Simulation summary

compound  space group  system  functional  remark  result
SnPtS2Se2  P2/m  sheet, 3-layer  r2SCAN+D3(BJ)  doubtful  hole effective mass (harmonic mean over directions) 0.950 mₑ
InGaB2N4  Pm  -  DFT-LDA  -  hole effective mass (harmonic mean over directions) 0.708 mₑ
MgCdCl4  C2/m  -  optB86b-vdW  -  hole effective mass (harmonic mean over directions) 1.473 mₑ
In4Al2Ga2S3Se5  Pm  -  PBE+D3(BJ)  -  hole effective mass (harmonic mean over directions) 0.274 mₑ; energy of mixing ΔE_mix (reference states: In4Ga4S3Se5 and In4Al4S3Se5, both in space group Pm) -12.76 meV per atom